Simulation summary

binary-encounter-Bethe (BEB) theory on G0W0 levels//ωB97X-D3(BJ) gives gaseous GeCl2(OEt) (name: dichloro(ethoxo)germanium) (remark: not checked against measurements) a Maxwellian electron-impact ionization rate coefficient at Te = 2 eV of 3.3e-16 m³/s, a Maxwellian electron-impact ionization rate coefficient at Te = 3 eV of 3e-15 m³/s, a Maxwellian electron-impact ionization rate coefficient at Te = 5 eV of 2.2e-14 m³/s and a Maxwellian electron-impact ionization rate coefficient at Te = 10 eV of 1.2e-13 m³/s.
r²SCAN+rVV10 gives the etch step (*N)2(*NH)SiF + COF2(g) → (*N)2SiF2 + *NH(COF) (COF2 breaking the Si-N back bond (to *NH)) on β-Si3N4(0001) with a mixed termination of 6.0 NH and 6.0 F per nm² (cell area 1.50 nm²) (remark: charges from the smooth valence density) a Bader effective charge of the reacting Si atom at the reaction's saddle point of 3.16 e, a Bader effective charge of the reacting N atom at the reaction's saddle point of -1.67 e, a Bader effective charge of the reacting C atom at the reaction's saddle point of 2.12 e and a Bader effective charge of the reacting F atom at the reaction's saddle point of -0.67 e.
HISS predicts that B on Al's site next to interstitial H in wurtzite AlN (space group P63mc) (net spin 0 μB at charge +1 and 1 μB at charge 0) (remark: one charge is never the lowest (negative U); such barriers missed their lab check, and real ones can be far lower) has a classical electron capture barrier at charge +1 from the configuration coordinate diagram of 0.40 eV, a Marcus barrier for conduction-band electron capture by the +1 charge state of 0.06 eV and a classical barrier to hole trapping by the defect in charge state 0, from configuration-coordinate curves of 2.31 eV.
transition-state theory on RPBE with r²SCAN+rVV10's prefactor predicts that a single W adatom on Au(111) under 1.5% of biaxial compression (remark: not checked against measurements; the adatom is metastable, as it's lower once it enters or rearranges the surface; the prefactor is assumed, and may be tenfold off; only a scale, as the barrier is under 3 kT) has a Γex per path for adatom exchange with a surface atom at 25 °C of 2.6e+11 s⁻¹, a Γex per path for adatom exchange with a surface atom at 100 °C of 3.9e+11 s⁻¹, a Γex per path for adatom exchange with a surface atom at 250 °C of 5.9e+11 s⁻¹ and a Γex per path for adatom exchange with a surface atom at 400 °C of 7.5e+11 s⁻¹.
rev-vdW-DF2 predicts that AlCl3F* on Al/Ru-terminated RuAl(110) has a net QTAIM charge on the adsorbate of -0.77 e, a ΔΦ upon adsorption (1 adsorbate per 1.01 nm²) of 0.52 eV and a highest unscaled harmonic adsorbate frequency ω_max of 630 1/cm.
r2SCAN meta-GGA predicts that an O atom (bonded to 3 Ga; 3.88 Å from the defect) at an O vacancy holding two H (charge 0; as two H on metals; the missing O was bonded to 1 In, 1 Ga and 1 Zn; nearest metals Ga at 1.8 Å, Zn at 1.9 Å, In at 2.2 Å, Ga at 3.2 Å and Ga at 3.5 Å) in amorphous mixed oxide of indium, gallium and zinc in the atomic proportions 3:2:1 (remark: such values missed their lab check; a learned potential made the glass) has a C_Q(¹⁷O) of 6.17 MHz and an EFG asymmetry parameter η of 0.16.
PBEsol on HSE06 geometries gives a substitutional Co impurity at the Ti site (Co_{Ti}) in anatase titanium dioxide (space group I41/amd) (charge +1, spin 1, about Cs symmetry, nucleus: Ti with 6 O at 1.93 to 1.97 Å, 3.72 Å from the atom with the most spin) (remark: not checked against measurements; a lower, rearranged state exists; another electronic state than HSE06's) a CQ(⁴⁷Ti) of 10.7 MHz.
rev-vdW-DF2 predicts that an ordered monolayer of the carboxylic acid C13H26O2 (R-COOH → RCOO* + H*, R = dodecyl, H* on a surface anion) on bare GeO2(110) in the rutile structure (Γ = 2.8 molecules nm⁻², 1/cell) (remark: sensitive to the slab's thickness) has a number of gauche defects in the tails of 0 per cell, a mean number of surface anchoring bonds of 2 per molecule and an avg. bond length, adsorbate O to substrate Ge of 2.02 Å.
PBEsol on HSE06 geometries gives a substitutional Sr impurity at the Hf site neighboring a substitutional La impurity at the Zr site (Sr_{Hf}–La_{Zr}) in ordered Hf0.5Zr0.5O2 (space group Pc) (polar orthorhombic phase, Hf and Zr in alternate (001) planes, charge 0, spin 1/2, about C1 symmetry, nucleus: O with 2 Zr at 2.14 to 2.20 Å, 1 Hf at 2.23 Å and 1 O at 2.26 Å, with the most spin) (remark: the defect's images may have set the spin's place) an a_iso(¹⁷O) of -33.4 MHz, an axial component of the ¹⁷O hyperfine tensor, (A∥ − A_iso)/2 of -68.1 MHz, a ¹⁷O nuclear quadrupole coupling e²Qq/h of -5.65 MHz and an atomic spin population (Voronoi partitioning) of 0.440 electrons.
r2SCAN meta-GGA predicts that an Re atom dissolved interstitially in amorphous Ru70Ta30 (relaxed from the largest voids, site-averaged) (remark: a learned potential made the glass) has a net atomic charge of Re from Bader analysis, saddle point of the easiest hop of -0.06 e, a Bader volume of Re at the saddle point of the lowest-barrier hop of 16.1 Å3, a magnetic moment of Re at the saddle point of the lowest-barrier hop of 0 μB and a nearest-neighbour distance of Re at the saddle point of the lowest-barrier hop of 2.44 Å.
HSE06 hybrid DFT predicts that a substitutional Ni impurity at the Al site (Ni_{Al}) in α-alumina (space group R-3c) (charge -2, spin 1/2, about C1 symmetry, nucleus: O with 3 Al at 1.77 to 1.87 Å and 1 Ni at 2.00 Å, 2.0 Å from the atom with the most spin) has a ¹⁷O HFC principal value Aii (lowest in magnitude) of -3.67 MHz, an intermediate-magnitude principal value of the ¹⁷O hyperfine tensor of -4.37 MHz, an oxygen-17 hyperfine interaction tensor eigenvalue farthest from zero of -10.3 MHz and an A_iso^core(¹⁷O) of 0.58 MHz.
DD-r²SCAN gives a substitutional vanadium impurity at the Si site in disilicon dinitride oxide (space group Cmc21) (lowest-energy configuration for each charge state) (remark: the supercell may bias an open shell's anisotropy; not checked against measurements) a gradient of formation energy against tensile biaxial strain, (001) plane, charge -1, p-type limit (EF at VBM) of -218 meV/% and a rate of change of formation energy with axial tensile strain, stress applied along [100] only, charge -1, electron chemical potential at the valence band maximum of -123 meV/%.
r²SCAN+rVV10 predicts that scandium-doped HfO2 in the polar Pca2_1 phase, Sc on 6.25% of cation sites with compensating V_O on 1.56% of O sites ((001) thin film, in-plane biaxial strain 0%, one Hf30Sc2O63 quasirandom supercell, homogeneous ferroelectric switching along the polar/spacer layer-exchange path) (remark: not checked against measurements) has a polarization switching barrier of 70.2 meV per formula unit, a reaction energy of polarization switching, E_final − E_initial, without dopant rearrangement of 11.9 meV per formula unit and a ferroelectric polarization Ps along c, half of the total reversal 2P_s of 50.4 μC cm⁻².
binary-encounter-Bethe (BEB) theory on G0W0 levels//ωB97X-D3(BJ) predicts that gaseous GaH2(NMe3) (name: dihydrido(trimethylamine)gallium) (remark: not checked against measurements) has a σ_ion (total, electron impact, 8 eV) of 0.427 Å², a σ_ion (total, electron impact, 10 eV) of 0.929 Å², a σ_ion (total, electron impact, 12 eV) of 1.76 Å², a σ_ion (total, electron impact, 15 eV) of 3.19 Å², a σ_ion (total, electron impact, 20 eV) of 6.51 Å² and a σ_ion (total, electron impact, 30 eV) of 11.2 Å².
r2SCAN meta-GGA predicts that Ni at the coincidence heterointerface of Ir(111) on Si-terminated 3C-SiC(111) (one impurity atom per 0.77 nm², near-coincidence match of 4:3 surface cells, in-plane rotation 30°, misfit accommodated by straining SiC 1.9% and 1.9%) (remark: not checked against measurements; an idealized interface, with no sites tried inside the SiC; the conductor would break within itself first) has a ΔE_seg (free surface) for a solute moving from a bulk Ir substitutional site onto the Ir fracture surface, negative if bound of -0.25 eV.
harmonic transition-state theory on r²SCAN+rVV10//rev-vdW-DF2 gives the reaction Mo(CH2CHCH2)Cp(CO)2* → Mo(CH2CHCH2)(CO)2* + (Cp)* on Mo(110) precovered with 4.6 O per nm² (supercell area of 1.75 nm²) (remark: the same calculation in rev-vdW-DF2 missed its lab check on clean surfaces' barriers; the barrier may be too high, as the path starts above the reactants' lowest state; DFT didn't follow the whole path; may be too fast, as any rise to the separated fragments isn't counted) a log10(kf/s⁻¹) at 200 °C of -11.1, a log10(kf/s⁻¹) at 300 °C of -6.7 and a log10(kf/s⁻¹) at 400 °C of -3.7.